Simulation summary

Task: estimate the r2SCAN+rVV10 result for (0001)-oriented wurtzite AlN between shorted (111)-oriented platinum electrodes (8 cation planes thick, fcc Pt strained to fit the film, abrupt single-domain model, with 1 N added for each outermost cation at its top interface, polarized toward the top interface) (remark: not checked against measurements; an electrode reconstructed).
Answer: out-of-plane polarization in the film's middle as a share of the bulk's 98 %

Task: estimate the r2SCAN+rVV10 result for a zero-bias MIM junction of FE ZrO2(001) (Pca2_1) with Mo(110) on both sides (8 cation monolayers, bcc Mo strained onto the film, atomically abrupt single-domain film, P referred to the centrosymmetric cubic fluorite structure, at the upper interface 1/2 O removed and 1/2 N added per outermost cation, P pointing to the upper interface) (remark: not checked against measurements).
Answer: out-of-plane polarization in the film's middle as a share of the bulk's 84 %

Q: What does r2SCAN+rVV10 give for a shorted capacitor of polar (Pca21) Hf0.5Zr0.5O2 (111) between Rh(111) electrodes (6 cation planes thick, ordered alloy, fcc Rh strained to fit the film, abrupt single-domain model, polarization counted from cubic fluorite, with 1/2 N added for each outermost cation at its top interface, polarized toward the top interface) (remark: not checked against measurements)?
A: The out-of-plane polarization in the film's middle as a share of the bulk's is 113 %.

Task: estimate the r2SCAN+rVV10 result for a Pca2_1 Hf0.5Zr0.5O2(001) ferroelectric capacitor with Si-terminated CoSi2(001) electrodes under short-circuit boundary conditions (8 cation planes thick, ordered alloy, fluorite-type CoSi2 strained to fit the film, abrupt single-domain model, polarization counted from cubic fluorite, with 1/2 N added for each outermost cation at its top interface, polarized away from the top interface) (remark: not checked against measurements; the electrode is strained by up to 5.1%).
Answer: out-of-plane polarization in the film's middle as a share of the bulk's 106 %